PBE0-D3(BJ) on r2SCAN+rVV10 geometries run on non-crystalline SnO2, one He atom, most stable location in one simulation box, center-to-nearest-atom distance in undisturbed glass: 2.34 Å, shortest contact: He···O 2.39 Å (remark: not checked against measurements; a learned potential made the glass) finished: solution energy (relative to the free gas, negative if bound) = 0.28 eV
r2SCAN on r2SCAN+rVV10 geometries run on β-Si3N4(10-10) (4.5 NH2/nm², 4.5 NH/nm²), surface N atom (bonded to 2 H and Si, and to Si of the adsorbate; donating an H bond to N; level with the adsorbate-free surface's top heavy atom; one of 2 alike) beside intact adsorbed SiH2Cl2, θ = 0.76 nm⁻² finished: N Bader charge (ground state) = -1.72 e, Bader charge on core-ionised N, counting the hole's positive charge = -1.49 e
optB88-vdW on rev-vdW-DF2 geometries run on bare Co(0001), ordered monolayer of the thiol C11H22S (R-SH → RS* + ½ H2, R = undec-10-enyl), 4.76 molecules per nm², 1 per cell (remark: this kind of calculation missed its lab check; such changes were mostly too negative; noisy by about 0.05 eV) finished: ΔΦ = -1.44 eV
RPBE run on P replacing Al at the coincidence interface between RuAl(110) and Ti(0001), area per solute 1.26 nm², surface cell ratio 10:18, relative rotation 5.3°, residual Ti strain -2.2% / -4.2% (remark: the same calculation in r2SCAN missed its lab check; an idealized interface, with no sites tried inside the Ti; the conductor would break within itself first) finished: Δ(2γ_int) per solute atom in the Rice-Wang model, solute on the Ti fracture surface (negative = embrittling) = 1.25 eV